First-principles data

According to ωB97M-V//r2SCAN+rVV10, the reaction Sc(NH3)2* + 3 F* → Sc vacancy + ScF3(NH3)2(g) at a top Sc atom (originally bonded to 6 F) on six-coordinated surface site of ScF₃(100) (1.62 nm² cell) (remark: not checked against measurements; a state may be metastable; includes a rearrangement of the surface; the vacancy's form may be peculiar to r2SCAN+rVV10) has a desorption energy of the etching product of 3.93 eV.